Computed values

Within RPA@r2SCAN, K₃H₂Cl (P3̄m1) is found to have a heat of formation of -0.94 eV atom⁻¹.